{"formula": "HgCuO2", "sg": "I4_1/a", "xc": "r²SCAN", "density [g cm⁻³]": 9.53, "formation energy with respect to competing phases [meV per atom]": 45, "cohesive energy (E_coh) [eV atom⁻¹]": 3.05}
{"formula": "TiCu3Au2", "sg": "P63/mmc", "xc": "r²SCAN", "density [g cm⁻³]": 12.07, "formation energy with respect to competing phases [meV per atom]": 168, "cohesive energy (E_coh) [eV atom⁻¹]": 3.95, "electronic DOS g(EF) [per eV per atom]": 0.50}
{"formula": "Cu4Si3", "sg": "P-3m1", "xc": "r²SCAN", "density [g cm⁻³]": 5.70, "formation energy with respect to competing phases [meV per atom]": 120, "cohesive energy (E_coh) [eV atom⁻¹]": 4.16, "electronic DOS g(EF) [per eV per atom]": 0.22}
{"formula": "SnWO3", "sg": "P1", "xc": "r²SCAN+rVV10", "density [g cm⁻³]": 7.93, "formation energy with respect to competing phases [meV per atom]": 47, "cohesive energy (E_coh) [eV atom⁻¹]": 5.94, "electronic DOS g(EF) [per eV per atom]": 0.07}
{"formula": "ScLaSb", "sg": "I4/mmm", "xc": "r²SCAN+rVV10", "density [g cm⁻³]": 5.91, "cohesive energy (E_coh) [eV atom⁻¹]": 4.79, "electronic DOS g(EF) [per eV per atom]": 0.698}
{"formula": "Sn2La2O5", "sg": "P2/c", "xc": "r²SCAN+rVV10", "density [g cm⁻³]": 6.01, "formation energy with respect to competing phases [meV per atom]": 122, "cohesive energy (E_coh) [eV atom⁻¹]": 5.97}
{"formula": "AlGe", "sg": "Cmcm", "xc": "r²SCAN", "density [g cm⁻³]": 3.98, "cohesive energy (E_coh) [eV atom⁻¹]": 3.64, "electronic DOS g(EF) [per eV per atom]": 0.31}
{"formula": "AlGa2Ho4Si2", "sg": "Amm2", "xc": "r²SCAN", "density [g cm⁻³]": 7.64, "formation energy with respect to competing phases [meV per atom]": 19, "electronic DOS g(EF) [per eV per atom]": 0.46}
{"formula": "AlSbSiO6", "sg": "P312", "xc": "r²SCAN+rVV10", "density [g cm⁻³]": 5.56, "formation energy with respect to competing phases [meV per atom]": 67, "cohesive energy (E_coh) [eV atom⁻¹]": 5.70}
{"formula": "Sn2Ir11RhSc2B2", "sg": "P4mm", "xc": "r²SCAN", "density [g cm⁻³]": 16.42, "cohesive energy (E_coh) [eV atom⁻¹]": 6.67, "electronic DOS g(EF) [per eV per atom]": 0.373}
{"formula": "Sn2In2S5", "sg": "Pmc2_1", "xc": "r²SCAN+rVV10", "density [g cm⁻³]": 4.89, "formation energy with respect to competing phases [meV per atom]": 9, "cohesive energy (E_coh) [eV atom⁻¹]": 3.72}
{"formula": "BPO4", "sg": "C2221", "xc": "r²SCAN", "density [g cm⁻³]": 2.86, "formation energy with respect to competing phases [meV per atom]": 16, "cohesive energy (E_coh) [eV atom⁻¹]": 5.95, "experimental value": "BPO4 (I-4): density = 2.81 g/cm³"}